Calculated properties

BaNCSCl (P2₁/m) by DFT (PBE) (remark: doubtful: it includes the strain energy of another functional's geometry) → ΔH_f -1.14 eV/atom